{"compound": "α-cristobalite SiO2(101) with 4.9 single silanols per nm²", "system": "reaction O-TaCl4* + AlHMe2 → O-TaHCl3* + AlMe2Cl (ligand swap with a co-reactant; following O-H* + TaCl5 → O-TaCl4* + HCl; the grafted Ta is bonded to one O and one OH of the surface), 1.63 nm² cell", "method": "r2SCAN+rVV10", "formed Ta-H bond length in the final state (FS) [Å]": 1.73}